Computed values

Q: What does r2SCAN give for a complex of a B-on-C substitution and interstitial O in 4H-silicon carbide (space group #186) (4H polytype, charge +1, on the C site with 4 Si at 1.89 Å, atom: B with 1 O at 1.38 Å and 2 Si at 1.89 Å, part of the defect)?
A: The Bader charge of B (ground state) is -0.50 e.